ordered Al<sub>3</sub>Te<sub>2.5</sub>Se<sub>1.5</sub> (Pm) was studied in SG4 (remark: doubtful: it includes the strain energy of another functional's geometry), where its ΔH<sub>mix</sub> relative to Al<sub>3</sub>Se<sub>4</sub> (R-3m) and Al<sub>3</sub>Te<sub>4</sub> (R-3m) equals 42.02 meV atom⁻¹.